Computed values

Within r2SCAN, 211 MAX phase AlCZr2 (-3% biaxial strain in the (0001) plane) is found to have a lattice strain Δd/d0 of the (0001) planes of 1.715 %.
Within PBE, rhombohedral AsGaInP (R3m) (+2% biaxial strain in the (0001) plane) (remark: doubtful: the gap is so narrow that the bands may be crossed or inverted) is found to have a computed Eg^dir of 0.182 eV.